compound; symmetry; system; theory; remark; formation energy [eV per atom]
trigonal B6N3AsP2; #157; -; AM05; doubtful: it includes the strain energy of another functional's geometry; -0.15
BeTiNi2; P4/mmm; -; PET-OMat-S (machine-learned potential); -; -0.40
monoclinic Bi4Se5Te; #12; sheet, number of layers: 1; PBE+D3(BJ); -; -0.27
GeSiO4; P321; -; rSCAN; doubtful: it includes the strain energy of another functional's geometry; -2.37